DFT results

[r²SCAN+rVV10] non-crystalline In2O3, reaction In-O + H2 → In-H + H-O of one molecule with one In-O bond, for one 2.13 Å bond chosen for a low-energy transition state, attacked In bonded to 5 O, leaving O bonded to 4 In at 102°, 112° and 141° to that bond (remark: a learned potential made the glass; other bonds change too; includes a lasting rearrangement of the glass): zero-point correction ΔE_ZPE for the intact molecule adjacent to the bond before reaction (vs. isolated molecule and pristine glass) = 0.18 eV
[r²SCAN+rVV10] non-crystalline HfSiO4, reaction Hf-O + H2S → Hf-SH + H-O of one molecule with one Hf-O bond, attack on the Hf of an HfO6 unit at one 2.09 Å bond chosen for a low saddle point, leaving O shared by 3 Hf at 97° and 151° to that bond (remark: a learned potential made the glass): zero-point correction ΔE_ZPE for the intact molecule adjacent to the bond before reaction (vs. isolated molecule and pristine glass) = 0.10 eV
[r²SCAN+rVV10] amorphous LaAlO3, reaction Al-O + H2 → Al-H + H-O of one molecule with one Al-O bond, at one 1.78 Å bond picked as typical, with the attacked Al bonded to 4 O, and the leaving O to 2 Al and 1 La at angles of 114° and 122° to the bond (remark: a learned potential made the glass): zero-point correction ΔE_ZPE for the intact molecule adjacent to the bond before reaction (vs. isolated molecule and pristine glass) = 0.14 eV
[r²SCAN+rVV10] non-crystalline Al2SiO5, reaction Si-O + H2 → Si-H + H-O of one molecule with one Si-O bond, one representative site: d(Si–O) = 1.62 Å, attacked Si neighbors 5 O, leaving O neighbors 1 Si + 2 Al, ∠Si–O–X = 93°, 132° from this bond (remark: a learned potential made the glass): zero-point correction ΔE_ZPE for the intact molecule adjacent to the bond before reaction (vs. isolated molecule and pristine glass) = 0.12 eV
[r²SCAN+rVV10] hydrogenated amorphous silicon, with 10% H (modelled as H12Si108), reaction Si-Si + HBr → Si-Br + H-Si of one molecule with one Si-Si bond, at one 2.43 Å bond picked for a low transition state, with the attacked Si bonded to 4 Si, and the leaving Si to 4 Si at angles of 94°, 104° and 126° to the bond (remark: a learned potential made the glass; some cells of the glass have a lower form): zero-point correction ΔE_ZPE for the intact molecule adjacent to the bond before reaction (vs. isolated molecule and pristine glass) = 0.02 eV, zero-point energy correction to the transition-state energy relative to the free gas and the empty glass = -0.05 eV
[r²SCAN+rVV10] borosilicate glass with four B to 15 Si (modelled as Si30B8O72), reaction Si-O + H2 → Si-H + H-O of one molecule with one Si-O bond, at one 1.63 Å bond picked for a low transition state and for a low product, with the attacked Si bonded to 4 O, and the leaving O to 1 B and 1 Si at an angle of 137° to the bond (remark: the glass is a bond-switching model): zero-point correction ΔE_ZPE for the intact molecule adjacent to the bond before reaction (vs. isolated molecule and pristine glass) = 0.11 eV, zero-point energy correction to the transition-state energy relative to the free gas and the empty glass = 0.11 eV, ZPVE contribution to the reaction energy ΔE_r (w.r.t. the gas-phase reactant and guest-free glass) = 0.28 eV
[r²SCAN+rVV10] SiN:H (Si-rich, amorphous, H content 13 at.%, model Si52N56H16), reaction Si-N + HCl → Si-Cl + H-N of one molecule with one Si-N bond, one bond picked for low E_TS, r = 1.78 Å, attacked Si coordination: 3 N + 1 Si, leaving N coordination: 3 Si at 103°/113° to the bond (remark: the glass is a bond-switching model): zero-point correction ΔE_ZPE for the intact molecule adjacent to the bond before reaction (vs. isolated molecule and pristine glass) = 0.05 eV